Calculated properties

Task: estimate the GW (G0W0@PBE) result for potassium sulfide (K₂S) [Fm3̄m, no. 225] (at 1.5 GPa).
Answer: theoretical band gap 4.39 eV